First-principles data

According to PBE, Ti4GaC2Bi in P-6m2 (-0.75% uniaxial strain along [0001]) has a DOS within ~0.2 eV of E_F of 0.480 states/eV per atom, an E(ε) − E(0) of 0.495 meV atom⁻¹ and a σ (uniaxial, tension positive) of -1.480 GPa. At the r2SCAN level, HgTiPt2 in Fm-3m, no. 225 shows a DOS within ~0.2 eV of E_F of 0.607 states/eV per atom and an average Fermi velocity of 5.160 10⁵ m/s. At the revPBE level, a sheet of FeBi2Se4 (+1.5% biaxial strain in its plane) shows a DOS within ~0.2 eV of E_F of 0.479 states/eV per atom, an electron spin polarization in an energy window around E_F of -88.46 % and a largest single-site spin moment (m_max) of 3.297 μB. According to PBE, CuO in P4_2/mmc, no. 131 (under biaxial strain of +1.5% in the (001) plane, other dimensions fixed) has a DOS within ~0.2 eV of E_F of 0.562 states/eV per atom, an average Fermi velocity of 2.942 10⁵ m/s, an E(ε) − E(0) of 3.977 meV atom⁻¹ and an avg. in-plane stress (+ = tension) of 3.875 GPa. According to PBE, VNb2CN2 in P-6m2, no. 187 (cell parameters taken from TaNb2CN2) has a DOS within ~0.2 eV of E_F of 0.483 states/eV per atom. According to PBE, TaNb3C4 in Cmmm, no. 65 (under biaxial strain of +1% in the (001) plane) has a DOS within ~0.2 eV of E_F of 0.357 states/eV per atom, an E(ε) − E(0) of 4.405 meV atom⁻¹ and an avg. in-plane stress (+ = tension) of 6.208 GPa. According to revPBE, CsCl-type MgLi has a DOS within ~0.2 eV of E_F of 0.424 states/eV per atom and an average Fermi velocity of 9.183 10⁵ m/s. At the LDA level, La2AgInSb4 in P-4m2, no. 115 shows a DOS within ~0.2 eV of E_F of 0.432 states/eV per atom. According to PBEsol, Co3Ag3Al2 in Fmmm, no. 69 has a DOS within ~0.2 eV of E_F of 0.966 states/eV per atom, an electron spin polarization in an energy window around E_F of -71.28 % and a largest single-site spin moment (m_max) of 1.234 μB. At the PBE level, Nb2C in P-3m1, no. 164 shows a DOS within ~0.2 eV of E_F of 0.464 states/eV per atom and an average Fermi velocity of 3.010 10⁵ m/s. At the GFN1-xTB (tight binding) level, a sheet of NbWS4 shows a DOS within ~0.2 eV of E_F of 0.798 states/eV per atom. At the r2SCAN level, GeSi3C3Sn in P3m1 (at 9 GPa) shows a DOS within ~0.2 eV of E_F of 0.139 states/eV per atom. At the revTPSS level, TiNbCu4Al2 in P4/mmm, no. 123 shows a DOS within ~0.2 eV of E_F of 0.494 states/eV per atom. At the LAK level, TiNbMoSi6 in P2, no. 3 (under biaxial strain of +1.5% in the (001) plane) shows a DOS within ~0.2 eV of E_F of 0.291 states/eV per atom. At the r2SCAN level, TaWS2Se2 in P-6m2, no. 187 shows a DOS within ~0.2 eV of E_F of 0.420 states/eV per atom. At the PBE+D3(BJ) level, TiSnS3Te in P3m1 (-0.5% biaxial strain in the (0001) plane) (remark: doubtful) shows a DOS within ~0.2 eV of E_F of 0.205 states/eV per atom. According to r2SCAN, WP in Fm-3m, no. 225 has a DOS within ~0.2 eV of E_F of 0.968 states/eV per atom, an average Fermi velocity of 5.834 10⁵ m/s and an energy relative to the WC-type phase of 858.8 meV atom⁻¹. According to PBEsol, InBi in P6_3/mmc, no. 194 has a DOS within ~0.2 eV of E_F of 0.586 states/eV per atom, an average Fermi velocity of 8.538 10⁵ m/s and an E − E(P4/nmm) of 83.59 meV atom⁻¹. At the LDA level, TiAl3 in Cmmm, no. 65 shows a DOS within ~0.2 eV of E_F of 0.568 states/eV per atom and an average Fermi velocity of 4.608 10⁵ m/s. According to SCAN, Y2Re4SiGeC2 in Amm2, no. 38 has a DOS within ~0.2 eV of E_F of 0.471 states/eV per atom. According to PBE, SrAu4CTe in R3m, no. 160 has a DOS within ~0.2 eV of E_F of 0.645 states/eV per atom. At the PBE level, MoP in I41md (on the lattice of TaP) shows a DOS within ~0.2 eV of E_F of 0.697 states/eV per atom and an average Fermi velocity of 3.564 10⁵ m/s. According to LDA, L11 CuPt has a DOS within ~0.2 eV of E_F of 0.431 states/eV per atom and an average Fermi velocity of 7.322 10⁵ m/s. At the r2SCAN level, ZrPtSe4 in P-3m1 (+1.6% biaxial strain in the (0001) plane) shows a DOS within ~0.2 eV of E_F of 0.122 states/eV per atom. According to TPSS, Sr2TiCrO6 in P4/mmm, no. 123 (under biaxial strain of -2.25% in the (001) plane) has a DOS within ~0.2 eV of E_F of 0.274 states/eV per atom, an electron spin polarization in an energy window around E_F of 99.84 % and a largest single-site spin moment (m_max) of 1.830 μB. At the LDA level, LaCo2Ge2 in I4/mmm, no. 139 shows a DOS within ~0.2 eV of E_F of 0.869 states/eV per atom. According to LDA, a sheet of ZrTe2 (-0.5% uniaxial strain along a shortest lattice vector) has a DOS within ~0.2 eV of E_F of 0.317 states/eV per atom, an E(ε) − E(0) of 0.109 meV atom⁻¹ and a σ_2D (uniaxial, tensile positive) of -0.260 N/m. At the r2SCAN level, CrNbCSi in R3m (-2.4% biaxial strain in the (0001) plane, other dimensions held) shows a DOS within ~0.2 eV of E_F of 0.444 states/eV per atom, an average Fermi velocity of 4.337 10⁵ m/s, an electron spin polarization in an energy window around E_F of -0.83 % and a largest single-site spin moment (m_max) of 1.975 μB. At the PBE level, WTiO4 in I-4m2, no. 119 (under biaxial strain of +2% in the (001) plane, other dimensions fixed) shows a DOS within ~0.2 eV of E_F of 0.425 states/eV per atom, an E(ε) − E(0) of 17.48 meV atom⁻¹ and an avg. in-plane stress (+ = tension) of 11.64 GPa. According to PBEsol, anti-NiAs-type NbN (under biaxial strain of -2% in the (10-10) plane) has a DOS within ~0.2 eV of E_F of 0.203 states/eV per atom, an average Fermi velocity of 5.113 10⁵ m/s, an E(ε) − E(0) of 19.56 meV atom⁻¹ and an avg. in-plane stress (+ = tension) of -14.95 GPa. According to SCAN, CuAl3 in P4/mmm, no. 123 has a DOS within ~0.2 eV of E_F of 0.293 states/eV per atom and an average Fermi velocity of 11.32 10⁵ m/s. At the RPBE level, CdCoO2 in P-4m2 (remark: not the ground state) shows a DOS within ~0.2 eV of E_F of 0.273 states/eV per atom, an average Fermi velocity of 1.680 10⁵ m/s, an electron spin polarization in an energy window around E_F of -85.31 % and a largest single-site spin moment (m_max) of 2.513 μB.